near-interface Si dangling bond backed by three C, SiO2 on the polar faces of 4H-SiC, model 3, 0.6 Å into the 4H-SiC from interface 1, the Si face, (0001), of 4H-SiC against SiO2, total charge 0, reaction: Si• + NH3 → Si-NH2 + H by DFT-r2SCAN (remark: one path at one site in one model; the bonds that change differ from those named; the released atom ends up bonded, not free; only H's modes are counted; not checked against measurements) → ZPE(TS) − ZPE(initial state), H isotope -0.201 eV, change in forward barrier height due to zero-point energy, deuterated -0.142 eV, ΔE_ZPE,rev (H) -0.098 eV, ZPE correction to the reverse activation energy (D) -0.069 eV, zero-point energy correction to the reaction energy, with hydrogen -0.103 eV, ZPE correction to the reaction energy (D) -0.073 eV